DFT results

At the SevenNet-l3i5+D3(BJ) (machine-learned potential) level, CrVO4-type aluminum phosphate shows a modulus of rigidity (Hill average) of 93.00 GPa, a VRH-averaged elastic modulus E of 223.2 GPa, a ν<sub>VRH</sub> of 0.200, a v<sub>L</sub> (polycrystal) of 8.452 km/s, a shear sound speed (polycrystalline) of 5.175 km/s and a Debye temperature from elastic wave velocities of 797.0 K. Measurements on AlPO4 (berlinite, P3121) find a shear modulus of 33 GPa (298 K, isotropic average, constant electric field). Measurements on AlPO4 (α-quartz type, P3121) find a Poisson's ratio of 0.09 (298 K, Hill average from single-crystal constants, ultrasonic pulse), a longitudinal speed of sound of 5.29 km/s (298 K, Hill average from single-crystal constants, ultrasonic pulse), a transverse speed of sound of 3.55 km/s (298 K, Hill average from single-crystal constants, ultrasonic pulse) and a Debye temperature of 492.5 K (298 K, from elastic constants, ultrasonic pulse). At the r²SCAN level, Pd<sub>2</sub>GeO<sub>6</sub> (space group C2/m) shows a m<sub>e</sub>* of 0.97 m₀. According to GGA-PBEsol, Pb<sub>4</sub>GeSe<sub>2</sub>Te<sub>3</sub> (space group I4mm) has a calculated VBM–CBM gap of 0.49 eV. According to rev-vdW-DF2, Sr<sub>2</sub>TeCl<sub>2</sub> (space group R-3m) has a calculated smallest direct gap of 2.875 eV. According to mBEEF, epsilon-dititanium nitride has a calculated VBM–CBM gap of 0.00 eV. At the GAM level, scandium(III) telluride (Sc<sub>2</sub>Te<sub>3</sub>) (space group Fddd) (sheared by +3.6% between the [100] and [001] axes) shows a calculated smallest direct gap of 0.275 eV. At the sX-LDA level, lead silicide (PbSi<sub>4</sub>) (space group Imm2) (in the SnSi<sub>4</sub> lattice) shows a calculated VBM–CBM gap of 0.00 eV. According to HISS, the Pd-Co-Sn compound PdCo<sub>2</sub>Sn<sub>4</sub> (space group C2/m) has a calculated VBM–CBM gap of 0.00 eV. According to PET-MAD-S 1.6+D3(BJ) (machine-learned potential), Bi<sub>6</sub>S<sub>2</sub>Te<sub>7</sub> (space group C2/m) (-1.5% biaxial strain parallel to (100)) has an energy difference ΔE with respect to the unstrained lattice of 3.061 meV/atom and a mean in-plane stress σ<sub>∥</sub> (positive = tensile) of -0.970 GPa. At the GGA-PBEsol level, FeHfBC (space group P4/nmm) (+4.5% biaxial strain parallel to (001)) (remark: not the ground state) shows a net spin moment of 0.29 μB/atom. According to GGA-PBEsol, cobalt ruthenium antimonide (CoRu<sub>2</sub>Sb) (space group Fm-3m) (+2% biaxial strain parallel to (111)) has an orbital contribution to the magnetic moment of the most magnetic element of 0.150 μ_B, an energy difference ΔE with respect to the unstrained lattice of 13.36 meV/atom and a mean in-plane stress σ<sub>∥</sub> (positive = tensile) of 7.564 GPa. According to r²SCAN, the Zr-Ti-Co-Ag compound Zr<sub>5</sub>Ti<sub>3</sub>Co<sub>2</sub>Ag<sub>6</sub> (space group I4mm) (at 5 gigapascals) (remark: doubtful) has a volume per atom of 17.3 Å³ per atom.